Calculated properties

DFT-PBEsol gives Cu2Sb-type Mn₂As(001) (6.3 Å thin film) a density of states within about 0.2 eV of the Fermi level of 1.233 states/eV per atom, a spin polarisation near the Fermi level of -26.62 % and a largest spin moment on one atom of 3.280 μB.
HSE06@PBE predicts that the (0001) surface of β-Ge3N4 (space group P63/m) (4.6 Å film) has an ionization energy of 6.9 eV.
r2SCAN+SOC gives B12 Th1 (space group No. 225) an energy of formation of -0.3 eV/atom.
WC gives HfScN2 (space group P4/mmm) a density of states within about 0.4 eV of the Fermi level of 0.203 states/eV per atom.
DFT-PBE predicts that V_Li⁰ in Li2 O6 Os1 Pt1 (space group No. 148) (40-site supercell) has a mean outward shift of the defect site's first shell of neighbours of 0.035 Å and a largest shift of a host atom of 0.063 Å.
DFT-PBE gives Co1 Mo1 Ta2(110) (space group No. 225) (6.7 Å thin film) a mean distance to the nearest neighbour of 2.653 Å, a distance between the film's outermost nuclei of 4.401 Å and a shortest distance between two atoms of 2.592 Å.
SevenNet-0 (machine-learned potential) predicts that the (111) surface of α-Sn (space group Fd-3m) (18.8 Å film, hydrogen-capped) has a surface energy relative to the bulk and H2 molecules of 0.297 J/m².
PW91 gives the (11-20) surface of Sn4PbS3Te2 (space group R3m) (6.5 Å film) an electron affinity of 3.8 eV.